First-principles data

trigonal barium cadmium tantalate (space group P$\bar{3}$m1), nickel on the tantalum site (NiTa)
functional: r2SCAN with HSE06 band edges
double donor level (2+/+) above E$_v$: 0.14 eV